We ran MACE-MPA-0 (machine-learned potential) on SnGe2SiO8 [Pm, no. 6] (uniaxial strain ε = -3% along [010]) and found that its energy relative to the unstrained cell is 10.17 meV/atom and its uniaxial stress, positive in tension is -11.10 GPa. We ran rev-vdW-DF2 on HfSSe [P3m1] (+1% biaxial strain in the (0001) plane) and found that its energy relative to the unstrained cell is 2.285 meV/atom and its mean in-plane stress, positive in tension is 1.554 GPa. We ran CHGNet 0.3.0 (machine-learned potential) on NaAg3Li4S4 [P-43m, no. 215] (+2% biaxial strain parallel to (001), zero out-of-plane strain) and found that its energy relative to the unstrained cell is 3.998 meV/atom and its mean in-plane stress, positive in tension is 1.513 GPa. We ran SevenNet-l3i5 (machine-learned potential) on Ba2LaTaO6 [R-3] (+1% biaxial strain in the (0001) plane) and found that its energy relative to the unstrained cell is 2.100 meV/atom and its mean in-plane stress, positive in tension is 2.028 GPa.